Simulation summary

crystal & space group & case & functional & remark & result & measured \\
\hline
SiO2 & P1 & B substituting for Si (site 2 of 4), 1 in 8 & PBEsol & - & net spin magnetic moment per cell 1 μ_B; highest spin magnetic moment among all atomic sites 0.190 μ_B & - \\
Cd2Zn2SeTe3 & Pmm2 & - & PBE & - & calculated energy gap 0.6 eV & - \\
monoclinic H4CdZnO4 & P2/m & atomically thin sheet, 2 layers & rev-vdW-DF2 & - & ionization potential (IP) 4.3 eV & - \\
BaGa2As2 & P21/c & (010) surface, 15.2 Å film & PBE & - & electron affinity 3.6 eV & - \\
tetragonal lanthanum oxide fluoride & P4/nmm & neutral O vacancy, 24-atom cell & PBEsol & - & average outward relaxation of the first-neighbor shell around the defect 0.030 angstrom; maximum displacement of a host atom from its unrelaxed position 0.035 angstrom & - \\
trigonal Ga3Al3N5P & P3m1 & Mg at the Al position (site 2 of 3), 1 in 9 & r2SCAN & - & density of states within about 0.4 eV of the Fermi energy 0.034 states/eV per atom & - \\
α-SnS & Pnma & - & PBE & - & E_f -0.5 eV per atom & formation enthalpy -100.4 kJ/mol (298 K, marked uncertain) \\
trigonal SnSTe & P3m1 & atomically thin sheet, 1 layer & r²SCAN+D3(BJ) & - & mean nearest-neighbor separation 2.725 angstrom; thickness between the outermost atoms 3.250 angstrom; cell parameter a 3.870 angstrom & - \\
rhombohedral Hf3TiN4 & R-3m & S at the N position (next to 6 Hf), 1 in 16 & SCAN & - & density of states within about 0.4 eV of the Fermi energy 0.322 states/eV per atom & - \\
monoclinic Y4Bi2NbSbO14 & C2/m & - & PBE & - & volume 14 Å3/atom & - \\
hexagonal trilithium arsenide & P6/mmm & (11-20) surface, 11.3 Å film & HSE06@PBE & - & electron affinity 3.0 eV & - \\
monoclinic Cd2HgZn5S8 & Pm & - & PBE+D3(BJ) & - & calculated energy gap 1.5 eV & - \\
NbCoPb & F-43m & (110) surface, 6.3 Å film & PBE & - & surface energy σ 1.9 J/m2 & - \\
monoclinic Sb2AsS2 & C2/m & neutral As vacancy, 30-atom cell & r2SCAN & - & density of states within about 0.4 eV of the Fermi energy 0.134 states/eV per atom & - \\
tetragonal Ca3BN3 & P4/mmm & (110) surface, 7.5 Å film & SevenNet-0+D3(BJ) (machine-learned potential) & - & surface energy σ 0.8 J/m2 & - \\
IrO2 & P42/mnm & neutral O vacancy, 24-atom cell & r2SCAN & doubtful: the average over energy may be far from the value at the Fermi level itself, and can even change the other way & density of states within about 0.4 eV of the Fermi energy 0.477 states/eV per atom & - \\
ZnCdO2 & - & (110) slab, about 9 Å thick ({100} on the underlying cubic axes), with Ca for the outermost Cd & r2SCAN & - & ionization potential (IP) 4.0 eV & - \\
orthorhombic Ta2NbSi6 & C222 & (001) surface, 19.8 Å film & vdW-DF-C09 & doubtful: it includes the strain energy of another functional's geometry & surface energy σ 2.9 J/m2 & - \\
ZrSnSe4 & - & neutral Sn vacancy in a sheet, 36-atom cell & PBE & - & thickness between the outermost atoms 4.129 angstrom; average outward relaxation of the first-neighbor shell around the defect 0.197 angstrom; maximum displacement of a host atom from its unrelaxed position 0.959 angstrom & - \\
rhombohedral Mg2HgZn2Te5 & R3m & (11-20) surface, 9.0 Å film & PBE & - & ionization potential (IP) 5.4 eV & - \\
monoclinic ZrTi5N6 & C2/m & neutral N vacancy (next to 5 Ti and 1 Zr), 36-atom cell, from the pure elements & MACE-MPA-0 (machine-learned potential) & - & E_f 2.5 eV & - \\
Mo & Im-3m & (111) surface, 7.3 Å film & PET-OMat-S (machine-learned potential) & - & surface energy σ 3.1 J/m2 & Mo (bcc, Im-3m): mean surface energy 2.2 J/m² \\
trigonal Pb3C2Ge & P3m1 & (11-20) surface, 6.0 Å film & LDA & - & ionization potential (IP) 4.0 eV & - \\
2H-AgCoO2 & P63/mmc & (11-20) surface, 4.3 Å film & PBEsol & - & mean nearest-neighbor separation 1.880 angstrom; slab thickness between the outermost nuclei 2.762 angstrom; minimum interatomic distance 1.803 angstrom & - \\